First-principles data

akimotoite (MgSiO₃), Hf-on-Mg substitution, on 1 of 14 sublattice sites by HSE06 hybrid DFT (remark: doubtful: differences from other cells or methods may come from unequal k-meshes, smearings or other settings) → largest on-site spin moment 0.814 μB
RbCrVCl₆(112̄0) [P312, trigonal], 9.3 Å slab by DFT-LDA → largest on-site spin moment 3.435 μB
monoclinic BaIrO₃ [C2/m, monoclinic] by HSE06 hybrid DFT → largest on-site spin moment 0.680 μB
NdTlMo₂O₈ [P4/nnc, tetragonal] by DFT (PBEsol) → largest on-site spin moment 2.887 μB